DFT results

r2SCAN+rVV10 run on Pna21 MgGeN2(010) on Fm-3m Na2Te(110) finished: work of separation = 0.56 J/m², shortest distance across = 2.44 Å, interface dipole = 0.09 eV
r2SCAN+rVV10 run on tetragonal Nb₅Ge₃(110)/t-HfO₂(100) finished: shortest distance across = 2.04 Å, interface dipole = 0.89 eV
r2SCAN with hybrid band edges run on amorphous Ti0.8Ca0.2O1.8 on GaN (remark: a learned potential made the glass) finished: hole barrier = 0.932 eV
r2SCAN with HSE06 band edges run on Hf₅Ga₃ on an In₂AsP(001) substrate (remark: this method failed its lab check) finished: electron barrier = 0.01 eV, hole barrier = 0.74 eV
r2SCAN meta-GGA run on Zr3Cu4Si2 on InGaAs2(110) finished: interface energy = -0.01 J/m²
r2SCAN+rVV10 run on antifluorite Rh₂P(100)/cubic LaN(100) finished: shortest distance across = 1.68 Å, interface dipole = 2.67 eV
r2SCAN meta-GGA run on HfPt3 on diamond(001) finished: interface energy = 4.51 J/m²
r2SCAN with hybrid band edges run on amorphous Si0.6Ti0.4O1.71N0.19 on 4H-SiC (remark: a learned potential made the glass; this method failed a lab check: barrier for electrons) finished: electron barrier = 0.751 eV